{"formula": "InZnZr2", "sg": "P4/mmm", "xc": "PET-MAD-S 1.6 (machine-learned potential)", "c44 [GPa]": 61.15, "Poisson's ratio (Hill)": 0.354, "longitudinal sound velocity v_l (polycrystalline) [km s⁻¹]": 4.174, "transverse wave speed c_T in a polycrystalline solid [km s⁻¹]": 1.985, "Debye temperature Θ_D from the average sound velocity [K]": 244.5}
{"formula": "Ni2MgO4", "sg": "C2/m", "xc": "LDA", "N(E) within ~0.4 eV of E_F [states/eV per atom]": 0.528, "spin polarization P close to the Fermi level [%]": 56.72, "maximum spin magnetic moment on a single atom [μB]": 0.768}
{"formula": "B3 beryllium telluride", "case": "Si on the Te site, 1 in 27", "xc": "r²SCAN", "maximum spin magnetic moment on a single atom [μB]": 0.422}
{"formula": "Be2SnSiP4", "sg": "I-4", "xc": "SCAN+rVV10", "electron effective mass m* [m_0]": 0.32}
{"formula": "IrRb4O4", "sg": "C2/m", "xc": "LDA", "maximum spin magnetic moment on a single atom [μB]": 1.524}
{"formula": "CdPbO3", "sg": "R-3", "case": "(10-11) surface, 9.3 Å film", "xc": "GGA-PBEsol", "electron affinity (EA) [eV]": 6.13}
{"formula": "BiZnAg", "sg": "C2/m", "case": "neutral Bi-on-Ag antisite, 24-atom cell, from the pure elements", "xc": "HSE", "remark": "doubtful: it includes the strain energy of another functional's geometry", "formation energy E_f [eV]": 1.38}
{"formula": "La3NPBi", "sg": "P21/m", "xc": "LDA", "N(E) within ~0.4 eV of E_F [states/eV per atom]": 0.166}